DFT results

| compound | system | method | remark | result |
|---|---|---|---|---|
| Ta(110) (clean surface) | surface Ta atom (bonded to 10 Ta, and to Cl of the adsorbate; level with the adsorbate-free surface's top heavy atom) beside reacted ClF3 (split into Cl (on Ta) and 3 × F (on Ta)), surface coverage 0.81 nm⁻² | r²SCAN on r²SCAN+rVV10 geometries | other products may be lower | Bader charge of Ta (ground state) 0.07 e; Bader charge of Ta (with the core hole, counting its charge) -0.61 e |
| α-cristobalite SiO2(101) with 4.9 single silanols per nm² | band of the O-H stretch of weakly hydrogen-bonded OH bonded to Si (the higher in wavenumber of 2 such; one mode per cell) at the reacting site after the step Zn-O-H* + HfCl4 → Zn-O-HfCl3* + HCl (earlier: ZnMe2 binds at O-H and loses Me as CH4, then H2O replaces the grafted group's Me with OH, releasing CH4), 1.6 nm² cell | rev-vdW-DF2 | such values missed their lab check in r2SCAN+rVV10; the product may have lower forms | harmonic wavenumber 3646 cm-1 |